Computed values

| Crystal | Symmetry | Case | Method | Remark | Result |
|---|---|---|---|---|---|
| ordered KSe0.5S0.5 | No. 186 | +1.5% isotropic strain within the (0001) plane | r²SCAN | - | lowest optical phonon at the zone centre (negative if imaginary) 44.27 cm⁻¹; mean electronic relative permittivity 3.361; long-wavelength refractive index (mean over directions) 1.833 |
| Al2B3As3Sb2 | No. 44 | pressure: 16 GPa | MACE-MPA-0 (machine-learned potential) | doubtful: it relaxed to a cell whose proportions differ from the given one's by over 8% | lowest optical phonon at the zone centre (negative if imaginary) 32.48 cm⁻¹ |
| SnWS3Se | No. 156 | - | r2SCAN+rVV10 | - | lowest optical phonon at the zone centre (negative if imaginary) 24.99 cm⁻¹ |
| Hf2GePtS8 | No. 12 | - | PBEsol | - | lowest optical phonon at the zone centre (negative if imaginary) -89.78 cm⁻¹ |
| FeGeO3 | Pmma | on the lattice of CuGeO3 | r2SCAN+rVV10 | - | lowest optical phonon at the zone centre (negative if imaginary) -247.5 cm⁻¹ |
| rhombohedral perovskite LaCuO3 | - | uniaxially strained by +1.2% along [11-20] | PBEsol | - | lowest optical phonon at the zone centre (negative if imaginary) 89.33 cm⁻¹ |
| Cu2HgSiSe2Te2 | Fmm2 | - | PET-OMAD-S (machine-learned potential) | - | lowest optical phonon at the zone centre (negative if imaginary) 26.54 cm⁻¹ |
| TiIrRhIn | No. 119 | -0.5% isotropic strain within the (001) plane | PET-OMAD-S (machine-learned potential) | - | lowest optical phonon at the zone centre (negative if imaginary) 138.6 cm⁻¹ |
| ordered K0.25Rb0.75AgSe | No. 107 | applied [001]–[110] shear of +3.6% | PBEsol | - | lowest optical phonon at the zone centre (negative if imaginary) 30.65 cm⁻¹ |
| Pb2SnSSe2 | No. 164 | +1% isotropic strain within the (10-10) plane | PET-MAD-S 1.6 (machine-learned potential) | - | lowest optical phonon at the zone centre (negative if imaginary) 24.21 cm⁻¹ |
| Li2TeF6 | P-31m | - | r²SCAN | - | lowest optical phonon at the zone centre (negative if imaginary) -65.05 cm⁻¹ |
| ordered Sc0.25In0.25Al0.5N | No. 115 | -2.4% isotropic strain within the (100) plane | PBEsol | - | lowest optical phonon at the zone centre (negative if imaginary) 111.5 cm⁻¹; mean lattice thermal conductivity at 300 K 58.62 W/(m K); lattice thermal conductivity across the c axis at 300 K 76.69 W/(m K); lattice thermal conductivity along the c axis at 300 K 22.47 W/(m K); mean lattice thermal conductivity at 300 K with a single isotope of each element 58.83 W/(m K) |